| Compound | Space group | System | Method | Remark | Result |
|---|---|---|---|---|---|
| LuAuPF | R3m | - | optB88-vdW | doubtful: it includes the strain energy of another functional's geometry | formation energy -1.6 eV/atom |
| IrPd2Ni5Si8 | Pm | +1.5% uniaxial strain along [100] | PBE | - | longest distance from Ir to its first shell of neighbours 2.900 Å; mean transverse strain -0.576 % |